First-principles data

Q: What does r²SCAN+D3(BJ)-ATM give for a Sr dopant on a La site (SrLa) in perovskite lanthanum lutetium oxide (1 in 8)?
A: The substitutional energy is 3.63 eV.